{"compound": "monoclinic Hg2Zn3MgTe6", "space_group": "C2, #5", "system": "biaxial ε∥ = +0.8%, (001) plane", "method": "HSE", "longest distance from Hg to its first shell of neighbours [Å]": 2.841, "strain normal to the (001) plane [%]": -0.968}
{"compound": "orthorhombic HgMgTe2", "space_group": "Pmn21, #31", "system": "under uniaxial strain of +1.5% in the [010] direction", "method": "HSE", "longest distance from Hg to its first shell of neighbours [Å]": 2.858, "mean transverse strain [%]": -0.486}
{"compound": "monoclinic ZnHgCd2S4", "space_group": "Pm, #6", "system": "biaxial ε∥ = -3%, (001) plane", "method": "r²SCAN", "longest distance from Hg to its first shell of neighbours [Å]": 2.539, "strain normal to the (001) plane [%]": 3.317}
{"compound": "triclinic C12H10Cl2HgN2O4", "space_group": "P-1, #2", "method": "HSE06+D3", "longest distance from Hg to its first shell of neighbours [Å]": 2.941}